{"compound": "cluster of 6 Cu atoms on the clean (100) surface of distorted cubic TaN", "system": "most stable structure that is 3D or stands on the surface", "method": "DFT-PBEsol", "remark": "a soft, vacancy-free slab, unlike the real crystal", "shortest Cu-Cu distance in the cluster [Å]": 2.34, "shortest interatomic distance to N in the surface [Å]": 1.95, "Bader charge transfer from the cluster to the support (positive when the cluster loses electrons) [e]": -0.39, "net spin magnetization of the cluster by Hirshfeld partitioning [μB]": 0.0, "adhesion energy relative to the free cluster frozen in its supported geometry (positive = bound) [eV]": 6.89}
{"compound": "homoepitaxial Cu cluster of 4 atoms on Cu(111)", "system": "most stable structure that is 3D or stands on the surface", "method": "r²SCAN+rVV10", "shortest Cu-Cu distance in the cluster [Å]": 2.36, "shortest interatomic distance to Cu in the surface [Å]": 2.41, "Bader charge transfer from the cluster to the support (positive when the cluster loses electrons) [e]": 0.13, "net spin magnetization of the cluster by Hirshfeld partitioning [μB]": 0.0, "adhesion energy relative to the free cluster frozen in its supported geometry (positive = bound) [eV]": 7.22}
{"compound": "Cu6 cluster adsorbed on clean alpha-MoO₃(010)", "system": "most stable structure that is 3D or stands on the surface", "method": "r²SCAN+rVV10", "remark": "may include a change of the surface itself", "shortest Cu-Cu distance in the cluster [Å]": 2.25, "shortest interatomic distance to O in the surface [Å]": 1.83, "Bader charge transfer from the cluster to the support (positive when the cluster loses electrons) [e]": 2.10, "net spin magnetization of the cluster by Hirshfeld partitioning [μB]": 0.0, "adhesion energy relative to the free cluster frozen in its supported geometry (positive = bound) [eV]": 7.34}
{"compound": "adsorbed Cu 4-mer on O-modified Ru(0001) (2×2 adlayer, θ = 1/4, hcp threefold sites)", "system": "lowest-energy flat-lying configuration", "method": "r²SCAN+rVV10", "remark": "the slab's magnetism may be an artefact", "shortest Cu-Cu distance in the cluster [Å]": 2.35, "shortest interatomic distance to O in the surface [Å]": 1.98, "Bader charge transfer from the cluster to the support (positive when the cluster loses electrons) [e]": 0.89, "net spin magnetization of the cluster by Hirshfeld partitioning [μB]": 0.0, "adhesion energy relative to the free cluster frozen in its supported geometry (positive = bound) [eV]": 7.66}
{"compound": "a 3-atom Cu cluster on β-Si3N4(10-10) with 4.5 NH2 and 4.5 NH per nm²", "system": "lowest flat-lying form", "method": "r²SCAN+rVV10", "remark": "may include a change of the surface itself", "shortest Cu-Cu distance in the cluster [Å]": 2.34, "shortest interatomic distance to N in the surface [Å]": 2.06, "Bader charge transfer from the cluster to the support (positive when the cluster loses electrons) [e]": -0.06, "net spin magnetization of the cluster by Hirshfeld partitioning [μB]": 0.6, "adhesion energy relative to the free cluster frozen in its supported geometry (positive = bound) [eV]": 2.99}
{"compound": "4-atom copper cluster on the (111) surface of rhodium", "system": "lowest-energy flat-lying configuration", "method": "DFT-PBEsol", "shortest Cu-Cu distance in the cluster [Å]": 2.46, "shortest interatomic distance to Rh in the surface [Å]": 2.46, "Bader charge transfer from the cluster to the support (positive when the cluster loses electrons) [e]": 0.42, "net spin magnetization of the cluster by Hirshfeld partitioning [μB]": 0.0, "adhesion energy relative to the free cluster frozen in its supported geometry (positive = bound) [eV]": 8.29}
{"compound": "cluster of 4 Cu atoms on a MoSe₂ monolayer", "system": "most stable structure that is 3D or stands on the surface", "method": "r²SCAN+rVV10", "shortest Cu-Cu distance in the cluster [Å]": 2.25, "shortest interatomic distance to Se in the surface [Å]": 2.27, "Bader charge transfer from the cluster to the support (positive when the cluster loses electrons) [e]": 0.34, "net spin magnetization of the cluster by Hirshfeld partitioning [μB]": 0.0, "adhesion energy relative to the free cluster frozen in its supported geometry (positive = bound) [eV]": 2.59}
{"compound": "supported Cu_6 cluster on Mo(110) with a half-monolayer (2×1) adlayer of O in 3-fold hollows", "system": "most stable structure that is 3D or stands on the surface", "method": "r²SCAN+rVV10", "shortest Cu-Cu distance in the cluster [Å]": 2.33, "shortest interatomic distance to O in the surface [Å]": 1.91, "Bader charge transfer from the cluster to the support (positive when the cluster loses electrons) [e]": 0.54, "net spin magnetization of the cluster by Hirshfeld partitioning [μB]": 0.0, "adhesion energy relative to the free cluster frozen in its supported geometry (positive = bound) [eV]": 8.31}
{"compound": "cluster of 5 Cu atoms on a MoTe₂ monolayer", "system": "most stable structure that is 3D or stands on the surface", "method": "r²SCAN+rVV10", "shortest Cu-Cu distance in the cluster [Å]": 2.37, "shortest interatomic distance to Te in the surface [Å]": 2.63, "Bader charge transfer from the cluster to the support (positive when the cluster loses electrons) [e]": 0.24, "net spin magnetization of the cluster by Hirshfeld partitioning [μB]": 0.5, "adhesion energy relative to the free cluster frozen in its supported geometry (positive = bound) [eV]": 3.48}